Calculated properties

Crystal & System & Theory & Remark & Hole mass (harmonic mean over directions) [m_e] \\
\hline
SnGeSe4 & sheet, +1.2% biaxial strain in its plane & DFT-PBEsol & doubtful: the gap is so narrow that the bands may be inverted & 0.359 \\